First-principles data

r2SCAN on r2SCAN+rVV10 geometries predicts that a surface Al atom (bonded to 3 O, and to N of the adsorbate; 2.1 Å below the adsorbate-free surface's top heavy atom; one of 2 alike) beside the adsorbed product of the step O-H* + Hf(NEtMe)4 → O-Hf(NEtMe)3* + HNEtMe on chlorinated (0001) surface of α-Al$_{2}$O$_{3}$ carrying 5.1 terminal (singly bonded) Cl and 5.1 bridging OH per nm² (coverage 0.73 per nm²) (remark: the product may have lower forms) has a Bader charge of Al (ground state) of 2.46 e, a Bader charge of Al (with the core hole, counting its charge) of 2.88 e and a range of the initial-state Al 2p3/2 shifts over the like atoms (highest less lowest) of 0.33 eV.
HSE06 gives a $\mathrm{Au_{Si}}$ center in zinc-blende Ge$_{0.5}$Si$_{0.5}$ (F$\bar{4}$3m) (ordered model, charge +1) (remark: rough, as its electronic state depends on the k-points; rough, as an atom is too loosely held to be harmonic; the force constants are rough) an on-site force constant of Au (softest direction) of 6.6 eV/Å², an on-site force constant of Au (intermediate direction) of 6.6 eV/Å² and an on-site force constant of Au (stiffest direction) of 11.9 eV/Å².
r2SCAN gives an O atom (bonded to 2 In and 1 Ga; 2.71 Å from the defect) at interstitial H (charge -1; as H on metal; nearest metals In at 1.8 Å, In at 2.0 Å, Ga at 2.4 Å, Ga at 3.3 Å and Ga at 3.6 Å) in amorphous indium gallium oxide with an atomic In:Ga ratio of 2:1 (remark: not checked against measurements; a learned potential made the glass; usually not the lowest form at this charge; without the cell's charged background, about 0.2 eV higher per unit of positive charge; with the core hole its sign may differ) an initial-state O 1s binding-energy shift (relative to its element's mean in the defect-free film) of 0.20 eV and an initial-state O 1s binding-energy shift (relative to the same atom without the defect) of -0.23 eV.
r2SCAN predicts that Cu interstitial at the P-core 90° Shockley partial dislocation in InP (F$\bar{4}$3m) (Burgers vector 1/6⟨112⟩, line along ⟨110⟩, glide plane (111), core structure: glide set, with the double-period reconstruction, one defect per 16.7 Å of line) has a distance from Cu to its nearest atom (in the bulk, charge +1) of 2.38 Å and a Löwdin charge of Cu (in the bulk, charge +1) of 0.81 e.